## Y5Au4Al(110) surface (P4/mmm), 5.0 Å thin film
HSE06 results
remark: doubtful
mean density of states in a window of roughly ±0.2 eV centred on EF: 0.843 states/eV per atom

## alpha-cobalt(0001) surface (P6_3/mmc), 6.0 Å thin film
r²SCAN results
mean density of states in a window of roughly ±0.2 eV centred on EF: 1.004 states/eV per atom
near-EF spin polarization: -75.31 %
maximum spin magnetic moment on a single atom: 1.988 μB
orbital moment of the most magnetic element: 0.087 μB

## Sc3Cu2Al (P4/mmm), (101) surface, 6.1 Å film
r²SCAN results
remark: doubtful
mean density of states in a window of roughly ±0.2 eV centred on EF: 0.874 states/eV per atom

## Ni2SnTe2 (P6_3/mmc), two-dimensional structure, 2-layer
TM results
mean density of states in a window of roughly ±0.2 eV centred on EF: 0.606 states/eV per atom